DFT results

compound; case; theory; remark; result
Ge(111) surface with each topmost Ge atom bonded to one H atom; "etch step F2(g) → F (on a further Ge) + F (on the site's neighbour Ge and the site's own Ge), with the surface's Ge-Ge (the named bond) parted (the first reaction of F2 near the Ge-Ge back bond of (*Ge)2GeF2; once the site has reacted with 1 HF), simulation cell of 1.25 nm²"; rev-vdW-DF2//r²SCAN+rVV10; not checked against measurements; "adsorption energy before reaction (negative if bound) -0.14 eV; reaction energy (from the separated reactants to the product) -4.43 eV"
α-cristobalite SiO2(101) with 4.9 single silanols per nm²; "reaction O-Sb(OEt)2* + Se(SiMe3)2 → O-Sb(OEt)(Se(SiMe3))* + SiMe3(OEt) (ligand swap with a co-reactant; following O-H* + Sb(OEt)3 → O-Sb(OEt)2* + EtOH; the grafted Sb is bonded to one O of the surface), 1.63 nm² cell"; rev-vdW-DF2//r²SCAN+rVV10; not checked against measurements; "adsorption energy before reaction (negative if bound) -0.70 eV; reaction energy (from the separated reactants to the separated products) -0.72 eV; reaction energy (from the separated reactants to the adsorbed products, before desorption) -0.54 eV"
hydrogen-passivated Si₀.₅Ge₀.₅(100)-2×1 surface with a single H bonded to every dimer atom; etch step Cl2(g) → Cl (on a further Ge) + Cl (on a further Si), with the surface's Si-Ge parted (the first reaction of Cl2 near the Ge-Si back bond of (*Ge)(*Si)(*SiH)GeH), at a site with one Ge that starts bonded to H at 1.54, Si at 2.40, Si at 2.46 and Ge at 2.44 Å, 1.22 nm² cell; rev-vdW-DF2//r²SCAN+rVV10; "not checked against measurements; one random arrangement of the alloy"; "adsorption energy before reaction (negative if bound) -0.34 eV; reaction energy (from the separated reactants to the product) -2.95 eV"
bare Cu2O(111); etch step COF2(g) → COF (on 1 Cu and 1 O) + F (on 2 Cu), with the surface's Cu-Cu formed, and Cu-Cu, Cu-Cu, Cu-O and Cu-O parted (COF2 breaking its C-F bond), 1.24 nm² cell; RPBE//r²SCAN+rVV10; "not checked against measurements; the adsorbed state is a chemically bound adduct; the path starts from an adduct; the reference surface relaxed to a lower form; the surface is metastable, as it has a lower form"; adsorption energy before reaction (negative if bound) 0.14 eV